- In2Ni4Y3 (C2/m): r2SCAN meta-GGA worst-axis ρ_0λ 28.7 ×10⁻¹⁶ Ω m²
- Al4Ni2HfCa (Amm2): r2SCAN meta-GGA number of electrons in occupied 5d states per Hf atom 3.1, band center ε_5d − E_F of occupied Hf states -2.14 eV, number of electrons in occupied 3d states per Ni atom 8.9, band center ε_3d − E_F of occupied Ni states -2.21 eV, number of electrons in occupied 3p states per Al atom 2.5, band center ε_3p − E_F of occupied Al states -2.99 eV
- Pu2Br4F (R-3m): r2SCAN+U electronic DOS at the Fermi energy 1.36 per eV per atom
- Al2Pd6Ti (C2/m): r2SCAN meta-GGA imaginary part of the interband dielectric function at 0.5 eV 80, imaginary part of the interband dielectric function at 0.75 eV 56, imaginary part of the interband dielectric function at 1 eV 41, imaginary part of the interband dielectric function at 1.25 eV 31, imaginary part of the interband dielectric function at 1.5 eV 31, imaginary part of the interband dielectric function at 2 eV 26
- ZnNi4La2Sb3 (P-4m2): r2SCAN meta-GGA wavelength of the dip in reflectivity 390 nm, reflectance at the dip minimum 35 %
- Mo3W2V3 (Immm): r2SCAN meta-GGA ħω_p (intraband, unscreened) 6.27 eV, lowest principal unscreened plasma frequency 5.31 eV, ħω of the lowest plasmon 15.75 eV, Q_LSP (−ε′/ε″) at 633 nm 0.04, solar absorptance of an opaque sample 35 %, T_vis of a 10 nm film 16 %
- RbK2Tl2Cl5 (Immm): r2SCAN+rVV10 shifted to the HSE06 gap direct absorption edge (α = 1 μm⁻¹) 4.30 eV, calculated E_onset − E_g 0.00 eV, direct absorption edge (α = 10 μm⁻¹) 4.66 eV, optical absorption coefficient for vertical transitions at a wavelength of 589 nm 0.00 per μm, limiting efficiency of a 0.5-micrometre-thick solar cell based on the direct absorption spectrum 0.0 %
- AuRhLa (P2_1/c): r2SCAN meta-GGA formation energy per atom -0.74 eV atom⁻¹
- CoMn2B2 (Cmmm): r2SCAN meta-GGA imaginary part of the interband dielectric function at 3 eV 15, imaginary part of the interband dielectric function at 5 eV 8.4
- thiospinel FeCo2S4: r2SCAN meta-GGA largest sphere-integrated spin magnetic moment 3.01 μ_B
- InNaTeS (Cc): r2SCAN+rVV10 shifted to the HSE06 gap calculated E_onset − E_g 0.12 eV, direct absorption edge (α = 10 μm⁻¹) 3.22 eV, optical absorption coefficient for vertical transitions at a wavelength of 589 nm 0.00 per μm, limiting efficiency of a 0.5-micrometre-thick solar cell based on the direct absorption spectrum 10.9 %
- Mo2ZnBa3O9 (C2): r2SCAN+U minimum molybdenum–oxygen bond distance d_min 1.87 Å, minimum zinc–oxygen bond distance d_min 2.08 Å, minimum barium–oxygen bond distance d_min 2.82 Å
- Al8La3Ca (R3m): r2SCAN meta-GGA shortest Al–Al distance 2.85 Å, minimum lanthanum–aluminum bond distance d_min 3.34 Å, minimum calcium–aluminum bond distance d_min 3.35 Å
- Ti4Co5Zn (P4/mmm): r2SCAN meta-GGA calculated energy band gap 0.00 eV
- Sr2MnO6H6 (P2_1/c): r2SCAN+U net magnetization 0.00 μB/atom
- BaMgIn (P4/nmm): r2SCAN meta-GGA calculated energy band gap 0.00 eV
- TiCuGa (Cmcm): r2SCAN meta-GGA size of the Cu NMR quadrupolar coupling C_Q 4.52 MHz, highest-frequency Cu NQR line 2.45 MHz, electric field gradient V_zz at Ga -6.51 ×10²¹ V/m², Ga-site field-gradient asymmetry parameter 0.98, size of the Ga NMR quadrupolar coupling C_Q 26.9 MHz, highest-frequency Ga NQR line 15.5 MHz
- CuTeCl6 (C2): r2SCAN+rVV10 net magnetization 0.00 μB/atom
- RhBiCa2O6 (P2_1/c): r2SCAN meta-GGA average volume per atom 12.5 Å³ per atom
- Sn2Ga3 (R-3m): r2SCAN meta-GGA mean interband ε″ (800–2500 nm) 55
- MnAsO4·H2O (C2/c): r2SCAN+U B/G 1.84, longitudinal sound velocity v_L 5.44 km s⁻¹, transverse wave speed c_T 3.05 km s⁻¹, average sound velocity 3.40 km s⁻¹, Debye characteristic temperature 459 K, minimal lattice thermal conductivity (k_min) 1.3 W/mK
- MgKP (P4/nmm): r2SCAN shifted to the HSE06 gap RI at 589 nm (polarization ⊥ c) 2.65, index of refraction along c at a wavelength of 589 nm 2.60
- CdI2 (R-3m): r2SCAN+rVV10 shifted to the HSE06 gap direct absorption edge (α = 1 μm⁻¹) 3.65 eV, calculated E_onset − E_g 0.39 eV, direct absorption edge (α = 10 μm⁻¹) 3.98 eV, optical absorption coefficient for vertical transitions at a wavelength of 589 nm 0.00 per μm, limiting efficiency of a 0.5-micrometre-thick solar cell based on the direct absorption spectrum 0.7 %
- FrAtCl4 (C2/c): r2SCAN+rVV10 mean Bader charge on francium atoms 0.89 e, mean Bader charge on astatine atoms 1.34 e, mean Bader charge on chlorine atoms -0.56 e